DFT results

Compound, Symmetry, Method, Theoretical electronic band gap [eV]
Zn2Ba4SiSb3, "Cm, #8", DFT (r2SCAN), 0.0